First-principles data

Calculations on Ta (110)/anatase-type TiO₂ (101) with r2SCAN+rVV10 (remark: this method failed a lab check: a work of adhesion's change between two substrates) yield a work of separation of 2.22 J/m², a work of adhesion (at most twice the metal's surface energy) of 2.22 J/m² and a contact angle of 103 degrees.
With r2SCAN+rVV10, we obtain for the Mo₂C (111) [Pbcn]/Sr₃SiO (010) [Pnma] interface (remark: this method failed a lab check: work of separation) a work of separation of 2.22 J/m².
Calculations on I41/amd Zr9S2(001) on I-42m Cu2HgSiTe4(001) with r2SCAN+rVV10 (remark: this method failed a lab check: work of separation) yield a work of separation of 2.90 J/m².
With r2SCAN+rVV10, we obtain for the ZnTe (100) [F4̄3m]/RbH (100) [Fm3̄m] interface a work of separation of 0.74 J/m², a shortest distance across of 1.68 Å and an interface dipole of 2.77 eV.
Calculations on the YP (100) [Fm3̄m]/NbN (100) [Fm3̄m] interface with r2SCAN+rVV10 yield a work of separation of 1.21 J/m², a shortest distance across of 2.47 Å and a contact potential of 0.91 eV.
With r2SCAN+rVV10, we obtain for Fd-3m NdMg2(100) on P42/mnm FeGa3(001) (remark: this method failed a lab check: work of separation) a work of separation of 2.86 J/m².
With r2SCAN+rVV10, we obtain for Cu (111)/La₂SiO₅ (100) (remark: this method failed a lab check: a work of adhesion's change between two substrates) a work of separation of 0.91 J/m², a work of adhesion (at most twice the metal's surface energy) of 0.91 J/m² and a contact angle of 121 degrees.
Calculations on the TmIn₃ (110) [Pm3̄m]/CuInSe₂ (110) [I4̄2d] interface with r2SCAN+rVV10 (remark: this method failed a lab check: work of separation) yield a work of separation of 1.33 J/m².
With r2SCAN+rVV10, we obtain for Pm-3m ScAl3(100) on R-3m NaRhO2(10-14) (remark: this method failed a lab check: work of separation) a work of separation of 2.48 J/m².
Calculations on the KLuS₂ (101̄4) [R3̄m]/KrF₂ (112) [I4/mmm] interface with r2SCAN+rVV10 yield a work of separation of 0.95 J/m², a shortest distance across of 1.94 Å and an interface dipole of -2.63 eV.
With r2SCAN+rVV10, we obtain for Sr (001)/Al-terminated Ti₂AlC (0001) a work of separation of 1.12 J/m², a work of adhesion (at most twice the metal's surface energy) of 0.84 J/m², a contact angle of 0 degrees and a spacing of 2.71 Å.
With r2SCAN+rVV10, we obtain for the Cu₂HgSiS₄ (010) [Pmn2₁]/As₂Te₃ (001) [C2/m] interface a work of separation of 0.30 J/m², a shortest distance across of 2.42 Å and an interface dipole of 0.12 eV.